Computed values

We ran hybrid DFT (HSE06) on Mg₂Sn₂AsP₃ (001) [C2] (terminated by half a plane of As, with Mg beneath, from the bulk band edges) and found that its ionization potential is 5.05 eV. When Ag₂MgSnSe₄ (112) [I4̄] (terminated by 3 Se (out of 4 Se), with Ag₂MgSn beneath, from the bulk band edges) is calculated with hybrid DFT (HSE06), the ionization potential is 6.51 eV.